DFT results

With r²SCAN+rVV10, we obtain for Sr3Mn2O8 [R-3m] a hole mass (harmonic mean over directions) of 2.201 m_e and a largest spin moment on one atom of 1.537 μB.
Calculations on trigonal CsSrInBr$_{6}$ [P312] with optB88-vdW (remark: doubtful: it relaxed to a cell whose proportions differ from the given one's by over 8%) yield a bulk modulus of 11 GPa.
Calculations on PtCu2Al3 [Cmmm] with DFT-LDA yield a density of states within about 0.2 eV of the Fermi level of 0.260 states/eV per atom.
With r²SCAN, we obtain for trigonal CsSrScI$_{6}$ [P312] a volume of 52.7 Å³/atom.
Calculations on Hf3TiC2N2 [Pmm2] with MACE-MPA-0 (machine-learned potential) yield an energy of formation of -1.44 eV/atom.
With PET-OMAD-S (machine-learned potential), we obtain for Cd2Zn2S3Se [Cmm2] a volume of 22.6 Å³/atom.
With r²SCAN, we obtain for hexagonal caesium bromide (CsBr) [P6$_{3}$/mmc] (input structure: wurtzite (B4)) a volume of 60.8 Å³/atom.
Calculations on cubic Sr$_{3}$PCl$_{3}$ [Pm$\bar{3}$m] with DFT-LDA yield a mean electron mass of 0.43 m_e.
Calculations on tetragonal Ni$_{2}$PdIn [P4/mmm] (lattice fixed to that of Ni$_{2}$AuIn) with r²SCAN yield a net moment of 0.21 μB/atom.
With r²SCANh, we obtain for α-cristobalite SiO2 [P41212] (+1% biaxial strain in the (100) plane) a calculated band gap of 7.09 eV. In the lab, unstrained SiO2 (amorphous, fused silica) shows a band gap of 9.0 eV (298 K).
Calculations on chalcopyrite cadmium silicon diphosphide with GGA-PBEsol yield a volume of 21.0 Å³/atom.
Calculations on trigonal SrOs$_{2}$O$_{6}$ [P$\bar{3}$1m] with optB86b-vdW yield an energy of formation of -1.62 eV/atom.